First-principles data

Compound	Space group	Functional	Calculated E_g [eV]
ordered HfSn0.75Ge0.25	P-43m	GGA-PBEsol	0.00
TiMoN2F4	Amm2	r2SCANh	2.58